Calculated properties

At the rev-vdW-DF2 level, one palladium atom incorporated on the nickel sublattice of NiAl at 1.4 Å below the aluminum-terminated (100) face (remark: this method missed its lab check on pure metals; the clean slab may be magnetic) shows a substitution energy (Pd taken from solid Pd, Ni returned to ferromagnetic solid Ni) of -0.23 eV.
At the r²SCAN level, an O atom (bonded to 1 In and 2 Zn; to 2 In and 2 Zn without the defect; 2.80 Å from the defect) at an O vacancy with one H 2.7 Å away (charge -1; as H on metal; the missing O was bonded to 1 In, 1 Ga and 1 Zn; the metals nearest to the vacant site are Zn at 1.8 Å, In at 1.8 Å, In at 2.8 Å, In at 2.9 Å and Ga at 3.1 Å) in amorphous 4:2:3 indium-gallium-zinc oxide (remark: such values missed their lab check; a learned potential made the glass; metals trap two of the electrons, and in HSE06 such forms are almost never as stable as charge +1) shows a quadrupole coupling C_Q of ¹⁷O of -2.41 MHz and a field-gradient asymmetry η of 0.79.
According to HSE, a nearest-neighbor F<sub>i</sub>–B<sub>C</sub> pair in 4H-silicon carbide (4H polytype, charge -1, spin 1/2, on the quasi-cubic site of C, about Cs symmetry, nucleus: C with 4 Si at 1.86 to 1.93 Å, 4.49 Å from the atom with the most spin) (remark: this charge is never the stable one) has an isotropic ¹³C hyperfine coupling a of 3.89 MHz, an axial ¹³C hyperfine coupling b (A∥ = a + 2b) of 1.70 MHz, a net spin on the atom (in its Voronoi cell) of 0.013 electrons, a net s spin on the atom (in its PAW sphere) of 0.001 electrons and a net p spin on the atom (in its PAW sphere) of 0.008 electrons.
At the RPBE on r²SCAN geometries level, K migration by the vacancy mechanism in NbAl3 (I4/mmm) (on Al's site, paired with a vacancy of Al, rich limits set by the pure elements or spontaneous vacancies, ignoring other compounds) (remark: the same calculation in r2SCAN missed its lab check; an upper bound; diffusion in real samples may be far faster) shows an activation energy of diffusion with equilibrium vacancies (Nb-rich) of 2.98 eV and an activation energy of diffusion with equilibrium vacancies (Al-rich) of 3.54 eV.
At the GGA-PBEsol level, O diffusion along the coincidence interface of Ru(0001) with N-terminated WC-type TaN(0001) (lattices matched 16:13 by surface cells, in-plane rotation 13.9°, TaN lattice strained to fit by 2.2% and 2.2%) (remark: the same calculation in r2SCAN missed its lab check; an idealized interface) shows a segregation energy from its most stable site in bulk Ru (negative if bound) of -2.08 eV.
According to r²SCAN+rVV10 with HSE06 band edges + a polaron self-interaction correction, the point defect Ba<sub>Cd</sub> in cadmium telluride (CdTe) (remark: spin-orbit coupling matters here, and is left out; may be too deep) has a transition level above valence band (+1/0) of 0.12 eV and a transition level below conduction band (+1/0) of 1.45 eV.
At the PBE0-D3(BJ)//ωB97X-D3(BJ) level, the gas-phase protolysis Ni(Me-amd)2 + N2H4 → Ni(Me-amd)(NH2NH) + HMe-amd (HMe-amd: N,N'-dimethylacetamidine, Me-amd: N,N'-dimethylacetamidinate) (remark: the same calculation in ωB97M-V missed its lab check on transition metals' reaction enthalpies) shows a reaction enthalpy at 298 K of 37.1 kJ/mol.
According to rev-vdW-DF2, the band of the C-O stretch of O bonded to C and two Mo (the 3rd highest in wavenumber of 3 such; one mode per cell) at the reacting site after the step Ru(dmbd)(CO)3 → Ru(dmbd)(CO)2* + CO* (dmbd = 2,3-dimethylbutadiene) on bare Mo(110) surface (lateral cell size 1.1 nm²) (remark: such values missed their lab check in r2SCAN+rVV10; the product may have lower forms) has a harmonic wavenumber of 1077 cm-1.
According to a mean-field microkinetic model on rev-vdW-DF2 (worse than guessing on published processes), thermal ALD of TiSi<sub>2</sub> on Si/Ti-terminated C54-TiSi<sub>2</sub>(131) (axes a < b < c) from TiBr<sub>4</sub>, then SiH<sub>2</sub>I<sub>2</sub> (doses: 10 Pa for 2 s then 100 Pa for 10 s, with 5 s purges) (remark: this model missed its lab check; some by-products' volatility is assumed; no growth of TiSi2; that may be false, as this functional puts deposition too far uphill) has a net Si growth per cycle (100 °C) of 0.00 atoms/nm², a net Ti growth per cycle (100 °C) of 0.00 atoms/nm², a net Si growth per cycle (200 °C) of 0.00 atoms/nm², a net Ti growth per cycle (200 °C) of 0.00 atoms/nm², a net Si growth per cycle (300 °C) of 0.00 atoms/nm² and a net Ti growth per cycle (300 °C) of 0.00 atoms/nm².
According to rev-vdW-DF2, Mg_S point defect in suspended monolayer 2H-MoS<sub>2</sub> (remark: a lower bound, as the guest's own compounds aren't counted; not checked against measurements) has a formation energy when neutral (Mo-rich, with Mg from hcp Mg) of 1.45 eV and a formation energy when neutral (S-rich, with Mg from hcp Mg) of 2.78 eV.
At the r²SCAN+rVV10 level, one He atom in vitreous Ta<sub>3</sub>N<sub>5</sub> (at one cell's bottleneck, in a ring of 4 Ta and 4 N atoms, centred 1.82 Å from the nearest atom of the undisturbed glass, closest contact He to N 2.04 Å) (remark: not checked against measurements; a learned potential made the glass) shows a barrier to permeation (highest point of the easiest path through the glass, relative to the free gas) of 1.74 eV, a barrier to diffusion (highest point of the easiest path through the glass, relative to the lowest site) of 1.52 eV and a zero-point correction to the barrier to permeation of 0.08 eV.
According to BEEF-vdW on rev-vdW-DF2 geometries, an ordered monolayer of the thiol C12H23F3S (R-SH → RS* + ½ H2, R = 12,12,12-trifluorododecyl) on pristine Ag(111) (coverage 3.97 molecules nm⁻², 2 per surface cell) (remark: not checked against measurements; without the metal adatoms that real thiolates bind) has a reaction energy per molecule (from the uncoated surface and the gas, negative if favourable) of -1.06 eV.
At the PBEsol on HSE06 geometries level, a nearest-neighbor Nb<sub>Zr</sub>–Ge<sub>Zr</sub> pair in baddeleyite (zirconia) (charge -2, spin 1/2, about C1 symmetry, nucleus: Nb with 7 O at 2.00 to 2.28 Å, part of the defect and with the most spin) (remark: transition-metal guests' couplings missed their lab check; the orbital term is left out, and may be large) shows an axial ⁹³Nb hyperfine coupling b (A∥ = a + 2b) of -82.5 MHz.
According to TASK on r²SCAN geometries, the 4H polytype of SiC (P6₃mc) in which beryllium occupies 1.56% of the carbon sites (7.6×10²⁰ dopants per cm³) (neutral impurity under periodic boundary conditions, cubic-like (k) site surrounded by 4 Si, site-symmetry group 3m, cell held at the undoped r2SCAN lattice, without spin-orbit coupling) (remark: not checked against measurements; another form is close in energy, and other methods may prefer it) has a magnetic moment per dopant of 2 μB, a magnetic moment on Be of 0.41 μB and a magnetic moment on Be's neighbors of 0.41 μB.
According to r²SCAN+rVV10, a free-standing α-Ga<sub>2</sub>O<sub>3</sub>(10-10) slab (corundum, R-3c) with 10 cation layers (top and bottom surfaces each with 3 HF added per 67 Å², Miller indices of the 5.0 × 5.0 × 13.4 Å cell) (remark: not checked against measurements) has a mean cation Bader charge in cation layer 1 (counted from the surface, mean of both faces) of 1.97 e, a mean cation Bader charge in cation layer 2 (counted from the surface, mean of both faces) of 1.97 e, a mean cation Bader charge in cation layer 3 (counted from the surface, mean of both faces) of 1.97 e, a mean cation Bader charge in cation layer 4 (counted from the surface, mean of both faces) of 1.97 e and a mean cation Bader charge in cation layer 5 (counted from the surface, mean of both faces) of 1.98 e.
According to RPBE//rev-vdW-DF2, the reaction Ru(EtCp)2* → Ru(cyclo[C(CHCH3)CHCHCHCH])(EtCp)* + H* on Al-terminated RuAl(100) precovered with 13.6 H per nm² (simulation cell of 1.61 nm² in the surface plane) (remark: any barrier to entering the layer is left out) has an energy of the transition state relative to the gas-phase reactant of 1.35 eV.
According to PBEsol ΔSCF on r²SCAN+rVV10 geometries, a surface Co atom (bonded to 9 Co, and to 2 N of the adsorbate; level with the adsorbate-free surface's top heavy atom) beside intact adsorbed N2O on bare Co(0001) (coverage 1.19 per nm²) (remark: its calibration, in a metal, may not carry over; at best metastable, as a reacted form is lower; about the mean of a spin-split line) has a core-level Co 2p3/2 binding energy (from the Fermi level, calibrated to one measured line) of 778.21 eV.
At the r²SCAN level, an N vacancy near the interface of SiO2 on GaN(1-100) (1.7 Å into the GaN from interface 1, at a site bonded to 4 Ga) (remark: one site in one model; the defect moves or rebonds away from this site; includes a wider rearrangement of the stack; the same calculation in HSE06 missed its lab check) shows an effective correlation energy U (charge 0) of -0.95 eV.
According to HSE06-D3(BJ)//r²SCAN+rVV10, the etch reaction NiF2(s) + pyridine(g) → NiF2(py)(g) (py = pyridine) of bulk solid NiF<sub>2</sub> (P42/mnm) (remark: only r2SCAN+rVV10 has a lab check's verdict) has an overall reaction energy per atom removed of 1.77 eV.
At the rev-vdW-DF2 level, CN* dissociation to C* and N* on the Al/Co termination of CoAl(110) (remark: not checked against measurements) shows a reaction energy (each species adsorbed separately) of -0.11 eV.
At the r²SCAN level, an O atom (neighbours Ga at 2.04 Å (which has 5 O), In at 2.19 Å (4 O), In at 2.20 Å (4 O), In at 2.21 Å (5 O); 2.54 Å from the defect) at an O vacancy with one H 2.5 Å away (charge -1; as H on metal; the missing O was bonded to 4 In; the metals nearest to the vacant site are In at 1.9 Å, In at 2.0 Å, In at 2.0 Å, In at 2.4 Å and In at 3.7 Å) in amorphous 4:1:1 indium-gallium-zinc oxide (remark: such values missed their lab check; a learned potential made the glass; the structure isn't a minimum in HSE06; it may ionize in a larger cell; metals trap two of the electrons, and in HSE06 such forms are almost never as stable as charge +1; includes a lasting rearrangement of the glass) shows a quadrupole coupling C_Q of ¹⁷O of -2.69 MHz and a field-gradient asymmetry η of 0.32.
At the PBEsol ΔSCF on r²SCAN+rVV10 geometries level, a Cl atom (bonded to W, and to Co and Si of the surface) of intact adsorbed WOCl4 on bare CoSi<sub>2</sub>(111) slab whose topmost trilayer is Si–Co–Si (adsorbate coverage of 0.91 per nm²) (remark: not checked against measurements; partly dissociated, with a bond stretched by over 18%; at best metastable, as a reacted form is lower) shows a core-level Cl 2p3/2 binding-energy shift (relative to Cl bonded to W in gaseous WOCl4, after adding the adsorbate-free surface's work function) of -2.22 eV.
According to ωB97M-V/C-PCM//B3LYP-D4, the scission of the Si-N bond of Si(NHSiH<sub>3</sub>)<sub>2</sub>(OH)-NHSiH<sub>3</sub> (a Si3N4 model cluster) by HF<sub>2</sub>⁻ in aqueous solution (plus 3 explicit H2O, etchant conc. 1 M, proceeding associatively) (remark: this method missed its lab check) has a Gibbs energy of the second intermediate relative to the separated reactants (adduct, 25 °C) of 9.8 kJ/mol and a Gibbs energy of the third intermediate relative to the separated reactants (adduct, 25 °C) of 7.1 kJ/mol.
At the r²SCAN level, Ca on Y's site next to Ge on Y's site in cubic Y2O3 (Ia-3) (in its lowest form at each charge) (remark: its two charges lie on unlike sites or axes; not checked against measurements) shows a transition level above valence band (+1/0) of 0.26 eV, a pressure coefficient of the transition level's height above the valence band (+1/0) of -8 meV/GPa and a pressure coefficient of the transition level's depth below the conduction band (+1/0) of 35 meV/GPa.